Computed values

crystal & space group & theory & bulk modulus [GPa] \\
\hline
Y2Hf2Ru3Ir & I4mm & DFT-PBEsol & 168 \\
GaIrRuHf & No. 216 & DFT (r2SCAN) & 234 \\
Ag2Sb & Fm-3m & DFT (LDA) & 87 \\
MoAlB4 & P6/mmm & PET-OMat-S (machine-learned potential) & 243 \\